DFT results

1. the gas-phase dissociative ionization e⁻ + W(CO)4(NCMe) → W(CO)4⁺ + MeCN + 2 e⁻, NCMe: acetonitrile: PBE0-D3(BJ)//ωB97X-D3(BJ) (remark: not checked against measurements) thermochemical threshold energy at 0 K 9.88 eV
2. gas-phase ion-pair formation e⁻ + ZnCl(OMe) → ZnCl⁻ + OCH3⁺ (rearranged) + e⁻: CCSD(T)//ωB97X-D3(BJ) (remark: not checked against measurements) thermochemical threshold energy at 0 K 8.67 eV
3. gas-phase dissociative ionization e⁻ + InBr3(NCMe) → InBr2(NCMe) + Br⁺ + 2 e⁻, NCMe: acetonitrile: ωB97M-V//ωB97X-D3(BJ) (remark: not checked against measurements) thermochemical threshold energy at 0 K 15.08 eV
4. the gas-phase dissociative electron attachment e⁻ + MoCp2(NH2)2 → MoCp2(NH2) + NH2⁻: B2GP-PLYP-D3(BJ)//ωB97X-D3(BJ) (remark: not checked against measurements) thermochemical threshold energy at 0 K 1.51 eV
5. dissociative ionization of gaseous PtI4 into PtI3 + I⁺ + 2 e⁻ by electron impact: ωB97M-V//ωB97X-D3(BJ) (remark: not checked against measurements; includes a large, rough spin-orbit shift) thermochemical threshold energy at 0 K 11.27 eV
6. gas-phase dissociative electron attachment e⁻ + GeF4(PMe3) → GeF3(PMe3)⁻ (as loosely held pieces) + F: ωB97M-V//ωB97X-D3(BJ) (remark: not checked against measurements) thermochemical threshold energy at 0 K 1.81 eV
7. gas-phase dissociative electron attachment e⁻ + Nb(NtBu)F3 → Nb(NtBu)F2 + F⁻: PBE0-D3(BJ)//ωB97X-D3(BJ) (remark: not checked against measurements) thermochemical threshold energy at 0 K 2.85 eV
8. dissociative ionization of gaseous MgH(OH) into Mg(OH) + H⁺ + 2 e⁻ by electron impact: B2GP-PLYP-D3(BJ)//ωB97X-D3(BJ) (remark: not checked against measurements) thermochemical threshold energy at 0 K 16.43 eV
9. the gas-phase dissociative electron attachment e⁻ + SiCpH → SiH⁻ + Cp: B2GP-PLYP-D3(BJ)//ωB97X-D3(BJ) (remark: not checked against measurements) thermochemical threshold energy at 0 K 1.99 eV
10. gas-phase dissociative electron attachment e⁻ + CrCp2 → CrCp⁻ + Cp: B2GP-PLYP-D3(BJ)//ωB97X-D3(BJ) (remark: not checked against measurements) thermochemical threshold energy at 0 K 3.09 eV
11. gas-phase dissociative electron attachment e⁻ + MoMeCl4 → MoCl4⁻ + CH3: ωB97M-V//ωB97X-D3(BJ) (remark: not checked against measurements) thermochemical threshold energy at 0 K -2.01 eV
12. gas-phase dissociative ionization e⁻ + GaMe(iBu) → Ga(iBu)⁺ + CH3 + 2 e⁻: CCSD(T)//ωB97X-D3(BJ) (remark: not checked against measurements) thermochemical threshold energy at 0 K 8.73 eV
13. SiH2N⁻ formation from gas-phase SiH2=NH by electron attachment with loss of a neutral hydrogen atom, parent molecule: silanimine: B2GP-PLYP-D3(BJ)//ωB97X-D3(BJ) (remark: not checked against measurements) thermochemical threshold energy at 0 K 2.82 eV
14. e + SiHFI2 → H + SiFI2+ + 2e (dissociative ionization, gas phase): B2GP-PLYP-D3(BJ)//ωB97X-D3(BJ) (remark: not checked against measurements) thermochemical threshold energy at 0 K 11.13 eV
15. the gas-phase dissociative ionization e⁻ + SiClBrI → SiClI⁺ + Br + 2 e⁻: B2GP-PLYP-D3(BJ)//ωB97X-D3(BJ) (remark: not checked against measurements) thermochemical threshold energy at 0 K 11.23 eV
16. fragmentation of a free SrO molecule into Sr⁺ + O⁻ by inelastic electron scattering: r2SCAN-D4//ωB97X-D3(BJ) (remark: not checked against measurements) thermochemical threshold energy at 0 K 8.72 eV